First-principles data

compound; system; theory; remark; Bader charge of the reacting Cu atom at the transition state [e]; Bader charge of the reacting C atom at the transition state [e]; Bader charge of the reacting H atom at the transition state [e]
bare Cu(111); "reaction CoCp2 → C10H9Co* + H* (by C-H scission; CoCp2 = bis(cyclopentadienyl)cobalt) at a full inhibitor layer of aniline (bound by aniline → C6H6N* + ½ H2; 5.4 per nm²), less one molecule per cell,, 1.48 nm² cell"; r²SCAN+rVV10; an unconfirmed saddle; 0.19; -0.27; -0.13